First-principles data

The initial uptake of HfCl4 after the inhibitor pyrrole (100 Pa; a full layer wherever it stays) on clean (111) surface of copper in comparison with amorphous SiO2 bearing 4.1 OH per square nanometer (precursor at 10 Pa) was studied in transition-state theory on r2SCAN+rVV10 (no better than guessing on published processes) (remark: this method missed its lab check on sticking probabilities; first steps on ideal surfaces, not a film's selectivity; one patch of a glass that a learned potential made; the slab has a lower form; this approach missed its lab check on selectivity; uptake on Cu(111) is rough; uptake on SiO2 is rough), where its log10(R_Cu(111)/R_SiO2) for uptake at 150 °C equals 0.0, its log10(R_Cu(111)/R_SiO2) for uptake at 250 °C equals 0.0 and its log10(R_Cu(111)/R_SiO2) for uptake at 350 °C equals 0.0.